| crystal | symmetry | case | method | remark | result |
|---|---|---|---|---|---|
| gaseous ZnMe(NEtMe) | - | name: (ethylmethylamido)(methyl)zinc | binary-encounter-Bethe (BEB) theory on Hartree-Fock orbitals with an ωB97M-V threshold | not checked against measurements | total ionization cross section at an incident electron energy of 8 eV 0.113 Å²; total ionization cross section at an incident electron energy of 10 eV 0.555 Å²; total ionization cross section at an incident electron energy of 12 eV 1.10 Å²; total ionization cross section at an incident electron energy of 15 eV 2.48 Å²; total ionization cross section at an incident electron energy of 20 eV 5.88 Å²; total ionization cross section at an incident electron energy of 30 eV 10.9 Å² |
| Al3Ru2 | I4/mmm | F bound to the Ru vacancy, nearest neighbors of F: 5 Al | r²SCAN | - | Bader charge on F -1.06 e; F Bader volume 10.9 Å³ |
| nitrided SiO2 film on the polar 4H-SiC surfaces | - | Si atom (bonded to 4 O at 1.62 to 1.63 Å; 5.5 Å into the amorphous SiO2 from the interface at the C face (000-1) of 4H-SiC) in a stack | HSE06 ΔSCF | atoms' shifts narrowly missed their lab check; one small model of the interface; the frozen core made Si's shifts 12% too large in test molecules; includes this model's interface dipole | Si 2p binding energy shift relative to the average inside the 4H-SiC 2.71 eV |
| amorphous mixed oxide of indium, gallium and zinc in the atomic proportions 5:1:6 | - | O atom (neighbours Ga at 1.91 Å (which has 3 O), Zn at 1.96 Å (4 O), Zn at 2.02 Å (4 O), Zn at 2.05 Å (4 O); 2.48 Å from the defect) at an O vacancy (charge 0; the missing O was bonded to 1 In, 1 Ga and 2 Zn; nearest metals Ga at 1.5 Å, In at 2.0 Å, Zn at 2.1 Å, Zn at 2.8 Å and Zn at 2.9 Å), spectrum broadened by 1 eV, photon energies calibrated using the experimental ZnO peak | LAK with a full core hole on r²SCAN geometries | such values missed their lab check; a learned potential made the glass | E_onset (O K-edge, σ = 0.25 Mb) 532.51 eV; O K-edge absorption centroid position in the 528–548 eV window 538.51 eV; photon energy of the 1st of 2 absorption maxima at the oxygen K edge 536.0 eV; photon energy of O K-edge absorption peak 2 of 2 543.5 eV |
| Al vacancy on Al/Y-terminated D019 Al3Y(10-10) | - | unreconstructed, termination with the lowest surface energy | PBEsol + transition-state theory with r²SCAN vibrations | the same calculation in r2SCAN missed its lab check on pure metals' adatoms | log10 of the defect diffusion coefficient along [001] in cm²/s at 300 °C -9.0; log10 of the surface diffusion coefficient for mass transport times layer thickness, δD_s in cm³/s, at 100 °C along [001] for the stoichiometric crystal -35.3; log10 of the surface diffusion coefficient for mass transport times layer thickness, δD_s in cm³/s, at 300 °C along [001] for the stoichiometric crystal -25.9; log10 of the surface diffusion coefficient for mass transport times layer thickness, δD_s in cm³/s, at 400 °C along [001] for the stoichiometric crystal -23.3 |
| an isolated pair of neutral Tc and Sb atoms | - | lowest electronic state found | scalar-relativistic r²SCAN | - | ε_HOMO(R = 0.8 Å) -4.56 eV; ε_HOMO(R = 0.9 Å) -4.60 eV; ε_HOMO(R = 1 Å) -4.28 eV; ε_HOMO(R = 1.1 Å) -4.24 eV; ε_HOMO(R = 1.2 Å) -3.92 eV; ε_HOMO(R = 1.3 Å) -3.96 eV |
| hydroxylated monoclinic HfO2(-111), with 2.3 terminal OH and 2.3 bridging OH per nm² | - | reaction O-H* + O-Hf(C5H5)(NMe2)2* → (O)2Hf(C5H5)(NMe2)* + HNMe2 (later ligand exchange; following O-H* + HfCp(NMe2)3 → O-Hf(C5H5)(NMe2)2* + HNMe2; the grafted Hf is bonded to two O of the surface), 1.31 nm² cell | transition-state theory on rev-vdW-DF2//r²SCAN+rVV10 | r2SCAN+rVV10 missed its lab check on barriers; a higher saddle may lie on the way | lg(k/s⁻¹) at 100 °C 4.3; lg(k/s⁻¹) at 200 °C 6.3; lg(k/s⁻¹) at 300 °C 7.6; lg(k/s⁻¹) at 400 °C 8.5 |
| amorphous mixed oxide of indium, gallium and zinc in the atomic proportions 5:1:3 | - | O atom (bonded to 2 In and 1 Zn; to 3 In and 1 Zn without the defect; 2.83 Å from the defect) at an O vacancy (charge 0; the missing O was bonded to 3 In and 1 Zn; nearest metals In at 1.7 Å, In at 1.9 Å, Zn at 2.2 Å, In at 2.7 Å and In at 3.5 Å) | r²SCAN | such values missed their lab check; a learned potential made the glass | ¹⁷O quadrupolar coupling constant C_Q -2.72 MHz; ηQ 0.70 |
| bare molybdenum(110) | - | MoO2Cl2 adsorbed on a full inhibitor layer of acetylacetone (enol) (bound by Hacac → C5H7O2* + ½ H2; 3.3 per nm²), less one molecule per cell,, 1.54 nm² surface unit cell | r²SCAN+rVV10 | - | closest approach of the molecule's O to any surface Mo atom 2.06 Å; precursor Mo height above the top non-hydrogen atom of the undisturbed layer -0.7 Å; net molecular charge in the adsorbed state (Bader partitioning) -1.47 e |
| YAlGe | Cmcm | r2SCAN structure, axes a < c < b | LAK + Boltzmann transport with a constant mean free path | the same calculation in r2SCAN missed its lab check; a component's sign depends on the scattering that is assumed; so anisotropic that a polycrystal's value can lie far from the mean | ordinary RH (B ∥ a, B → 0, 295 K) 0.850 ×10⁻¹⁰ m³/C; ordinary Hall coefficient R0 at 295 K in a weak field parallel to b (negative for electron-like carriers) 0.333 ×10⁻¹⁰ m³/C; initial slope dρ_H/dB of the ordinary Hall resistivity at 295 K for B ∥ c (negative if electron-like) 10.8 ×10⁻¹⁰ m³/C; directional mean of the ordinary Hall coefficient for ωcτ ≪ 1 at 295 K (RH < 0 for electrons) 4.00 ×10⁻¹⁰ m³/C |
| nickel monosilicide | Pnma | unsupported (001) film with a thickness of 0.84 nm, made, 12 atomic layers, Si termination top and bottom, bulk-truncated d12(Si–Ni) = 0.59 Å, ordered O adatoms (5.9 nm⁻²) on the top face only, 300 K, I ∥ [100] | PBEsol on rescaled r²SCAN geometries | not checked against measurements; for the clean film: a slightly lower magnetic state may exist | ballistic conductance relative to the clean film along the same crystal direction 0.886 |
| pseudomorphic Re overlayer on Au(100) | - | - | RPBE | the same calculation in r2SCAN+rVV10 missed its lab check on wetting | energy per atom to add ML 1, referenced to strain-free bulk metal (negative if wetting) 2.82 eV; layer 2 addition energy per atom, relative to the equilibrium bulk metal -1.03 eV; layer 3 addition energy per atom, relative to the equilibrium bulk metal 0.90 eV; excess surface energy of the monolayer-covered substrate over the bare substrate, bulk-metal reference 5.13 J/m²; adsorption energy per atom of the first monolayer, free-atom reference (positive = exothermic) 4.22 eV; first-monolayer subsurface energy relative to the surface overlayer, per atom (negative if burial is favoured) -1.23 eV |
| Ru(chd)(CO)3 adsorbed on Ru(0001) | - | chd: 1,3-cyclohexadiene | r²SCAN+rVV10//rev-vdW-DF2 | the same calculation in rev-vdW-DF2 missed its lab check on binding energies | harmonic Gibbs free energy of adsorption at 10 Pa and 200 °C -2.79 eV; harmonic Gibbs free energy of adsorption at 10 Pa and 300 °C -2.45 eV; harmonic Gibbs free energy of adsorption at 10 Pa and 400 °C -2.12 eV |
| low quartz (silica) | - | Cr(Si), charge 0, spin 1, about C2 symmetry, nucleus: Cr with 4 O at 1.74 Å, part of the defect and with the most spin | PBEsol on HSE06 geometries | - | net unpaired spin inside the atomic Voronoi polyhedron 1.719 electrons |
| reaction PBr2(g) → PBr(g) + Br(g) | - | - | CCSD(T)//ωB97X-D3(BJ) | not checked against measurements | bond strength (BDE, 0 K) 2.57 eV |
| monolayer SnTe in the SnS structure | - | at -2% strain along the zigzag axis with the other axis held, in a form with no polar shift, on the polar form's lattice | PBEsol | not checked against measurements; it has no polar well | relative energy E_rel with the polar configuration as reference 0.00 meV per 4-atom cell |
| amorphous mixed oxide of indium, gallium and zinc in the atomic proportions 1:2:1 | - | Zn atom (bonded to 4 O; to 5 O without the defect; 2.47 Å from the defect) at an O vacancy (charge 0; the missing O was bonded to 1 In, 2 Ga and 1 Zn; nearest metals Ga at 1.6 Å, In at 1.7 Å, Ga at 2.1 Å, Zn at 2.5 Å and Zn at 3.6 Å) | r²SCAN | such values missed their lab check; a learned potential made the glass | ⁶⁷Zn NQCC (C_Q) 25.1 MHz; ηQ 0.41 |
| SiF2 on the mixed cobalt/silicon-terminated CoSi2 (110) surface | - | - | detailed balance with unit sticking on RPBE//rev-vdW-DF2 | the same calculation in rev-vdW-DF2 missed its lab check on binding energies | common logarithm of the desorption rate coefficient k_des in s⁻¹ at 200 °C 1.6; common logarithm of the desorption rate coefficient k_des in s⁻¹ at 300 °C 4.2; common logarithm of the desorption rate coefficient k_des in s⁻¹ at 400 °C 6.0 |
| amorphous InGaZnO4 of low density (5.53 g/cm³) | - | O atom (bonded to 3 In and 1 Zn; 3.05 Å from the defect) at interstitial H (charge +1; as a hydroxyl; nearest metals In at 2.6 Å, In at 2.7 Å, Zn at 2.8 Å, Zn at 3.0 Å and In at 3.1 Å) | r²SCAN | such values missed their lab check; a learned potential made the glass | ¹⁷O quadrupolar coupling constant C_Q -2.04 MHz; ηQ 0.34 |
| polar orthorhombic ZrO2 (space group Pca2₁) | - | (111) orientation, 0% biaxial strain, uniform P reversal, SA pathway (O across the cation planes) via Pbcm | PBEsol | not checked against measurements | ferroelectric switching energy barrier 138.3 meV per formula unit; half the switched polarization along c 66.2 μC/cm2 |
| wurtzite GaN with Mg on 37.5% of the cation sites and W on 12.5% of the cation sites | - | stress-free, one quasi-random Ga24Mg18W6N48 cell | HSE06 | not checked against measurements | electromechanical coupling coefficient k_t² 8.0 % |
| Pd4La3 | R-3 | geometry optimized at the r²SCAN level | PBEsol | - | ρ₀λ product along a (constant mean free path approximation) 34.6 ×10⁻¹⁶ Ω m²; ρ₀λ product along c (constant mean free path approximation) 16.6 ×10⁻¹⁶ Ω m²; constant-mean-free-path ρλ (harmonic mean over the three principal axes) 25.4 ×10⁻¹⁶ Ω m² |
| Al | Fm-3m | Cu-B pair (Cu on Al's site and interstitial B), 108-site supercell, 2.11 Å apart, sharing no host neighbours, B beside 5 Al | PBEsol on rescaled r²SCAN geometries | not checked against measurements; takes r2SCAN's k-mesh correction, which is too large for this functional; may not be converged with the k-mesh | binding energy Eb (positive values indicate an attractive interaction) 0.036 eV |
| bare TiN(100) slab | - | reaction MeSO3H → O3SMe* + H* (by O-H scission, with the H going to the surface's N; MeSO3H = methanesulfonic acid), 1.16 nm² surface unit cell | r²SCAN+rVV10 | its electronic state is in doubt | length of the new H-N bond in the product 1.02 Å |
| dissociation of adsorbed CHC into adsorbed C2 and H on the Al/Rh-terminated RhAl(110) surface | - | - | harmonic transition-state theory on r²SCAN+rVV10//rev-vdW-DF2 | the same calculation in rev-vdW-DF2 missed its lab check on barriers | decadic logarithm of the forward rate coefficient in s⁻¹ at 200 °C 1.7; decadic logarithm of the forward rate coefficient in s⁻¹ at 300 °C 3.7; decadic logarithm of the forward rate coefficient in s⁻¹ at 400 °C 5.1; lg(k_rev/s⁻¹) at 300 °C, site-normalised, unit coverages 3.5 |
| amorphous In2O3 | - | O atom (bonded to 4 In at 2.07 to 2.36 Å), quenched, defect-free, sample ID 2 | r²SCAN | such values missed their lab check; a learned potential made the glass | ¹⁷O quadrupolar coupling constant C_Q 2.88 MHz; ηQ 0.81 |
| Si-substituted Al0.75Sc0.25N in the rocksalt structure (cation-site occupancy: 6.25% Si, 2.08% compensating vacancies) | - | zero stress, one Al32Sc12Si3N48 special quasirandom structure (SQS) | PBEsol | not checked against measurements | lattice constant a 4.163 Å |
| CHC adsorbed on Al-terminated γ-TiAl(110) | - | - | RPBE//rev-vdW-DF2 | the same calculation in rev-vdW-DF2 missed its lab check | formation energy referenced to gas-phase CH4 and H2 2.82 eV |
| gaseous Mo(CO)(NH3) | - | name: ammine(carbonyl)molybdenum | CCSD(T)//ωB97X-D3(BJ) | not checked against measurements | vertical ionization potential 5.68 eV; ionization energy (adiabatic) 5.37 eV; vertical electron affinity 0.61 eV; EA_ad 0.67 eV; VDE of the anion 0.65 eV |
| clean α-Al2O3(0001) surface | - | reaction MoCl5 → MoCl4* + Cl* (dissociative adsorption), surface cell area 1.37 nm² | ωB97M-V//r²SCAN+rVV10 | r2SCAN+rVV10 missed its lab check on barriers; a lower path may exist; the saddle covers only part of the step | activation energy from the start of the reaction path 0.17 eV; transition-state energy relative to the separated reactants -2.96 eV |
| substitutional Mo at a site 2.5 Å below the Cu(110) surface | - | - | r²SCAN+rVV10 on rescaled rev-vdW-DF2 geometries | the same calculation in rev-vdW-DF2 missed its lab check on pure metals | energy to replace one copper atom with molybdenum using the elemental solids as reservoirs 1.88 eV; energy change on moving the impurity to this site from an equivalent site 3.7 Å below the surface -0.01 eV |
| dissociation of adsorbed CHNH into adsorbed HCN and H on the Si/Ti-terminated Ti5Si3(0001) surface | - | - | harmonic transition-state theory on optB88-vdW//rev-vdW-DF2 | the same calculation in rev-vdW-DF2 missed its lab check on barriers; its magnetic state may differ from rev-vdW-DF2's; the program warned about an electronic state | lg(k_rev/s⁻¹) at 300 °C, site-normalised, unit coverages -8.3 |